rev-vdW-DF2 predicts that the elementary step CCHCHCCHC* → CCHCHC* + CHC* on Rh(111) at an N precoverage of 4.0 nm⁻² (in-plane cell area 1.01 nm²) (remark: this method missed its lab check on clean surfaces' barriers; the layer rearranges into a higher form than its reference, and a lower one may exist) has an activation barrier from the adsorbed reactant of 1.58 eV.